{"compound": "HfZrS2Se2", "space_group": "Cm", "method": "rVV10", "ΔHf [eV/atom]": -1.50}
{"compound": "HgCu5", "space_group": "P-62m", "method": "RPA@r2SCAN", "ΔHf [eV/atom]": 0.05}
{"compound": "Pb3Cd2S3Te2", "space_group": "R3m", "method": "mBEEF", "remark": "doubtful: it includes the strain energy of another functional's geometry", "ΔHf [eV/atom]": -0.45}
{"compound": "UCo2Ni2Sn", "space_group": "Imm2", "method": "HSE", "remark": "doubtful: it includes the strain energy of another functional's geometry", "ΔHf [eV/atom]": 0.10}
{"compound": "KAsHf2O6", "space_group": "Amm2", "method": "r²SCAN", "ΔHf [eV/atom]": -2.84}
{"compound": "Ti3NbMn4", "space_group": "Fmmm", "method": "HSE", "remark": "doubtful: it includes the strain energy of another functional's geometry", "ΔHf [eV/atom]": 0.56}
{"compound": "IrNi3Ag6Al2", "space_group": "P3m1", "method": "TM", "remark": "doubtful: it includes the strain energy of another functional's geometry", "ΔHf [eV/atom]": 0.14}
{"compound": "MoCoSi4", "space_group": "R-3m", "method": "GGA-PBEsol", "ΔHf [eV/atom]": -0.33}
{"compound": "PbZn3Te4", "space_group": "I-42m", "method": "HSE", "ΔHf [eV/atom]": -0.46}
{"compound": "CoNiMn2", "space_group": "P-6m2", "method": "AM05", "remark": "doubtful: it includes the strain energy of another functional's geometry", "ΔHf [eV/atom]": 0.01}
{"compound": "Sc4AsSb2Bi", "space_group": "P2/m", "method": "r²SCAN", "remark": "doubtful: it includes the strain energy of another functional's geometry", "ΔHf [eV/atom]": -1.14}
{"compound": "dipotassium disulfide", "space_group": "P6_3/mmc", "system": "wurtzite starting geometry", "method": "r²SCAN", "ΔHf [eV/atom]": -0.32, "lab value": "K2S2 (P-62m): formation enthalpy -432.2 kJ/mol, or -1.12 eV/atom (298 K)"}
{"compound": "Pt5Cd", "space_group": "Cmmm", "method": "rVV10", "remark": "doubtful: it includes the strain energy of another functional's geometry", "ΔHf [eV/atom]": -0.11}
{"compound": "Ti2TaNbC3", "space_group": "Cm", "method": "TM", "remark": "doubtful: it includes the strain energy of another functional's geometry", "ΔHf [eV/atom]": -0.83}
{"compound": "SnHg4SeTe4", "space_group": "Imm2", "method": "GGA-PBEsol", "ΔHf [eV/atom]": -0.11}
{"compound": "HfZr7C4As", "space_group": "R3m", "method": "GGA-PBEsol", "ΔHf [eV/atom]": -0.78}